Computed values

According to HSE, TaZrInGa (P4mm, no. 99) has a bulk modulus of 129 GPa.
According to GGA-PBEsol, FeCoRuGe (F-43m, no. 216) (1 + 1 superlattice) has a Poisson's ratio (Hill average) of 0.341, a longitudinal speed of sound in a polycrystal of 5.858 km/s, a transverse speed of sound in a polycrystal of 2.879 km/s and an elastic Debye temperature of 418.0 K.
According to r2SCAN+SOC, HfTaSi (Ima2, no. 46) has a density of states within about 0.4 eV of the Fermi level of 0.491 states/eV per atom.
According to GFN1-xTB (tight binding), B2AsP (P-4m2) (2 + 2 superlattice) has a volume of 12.5 Å³/atom.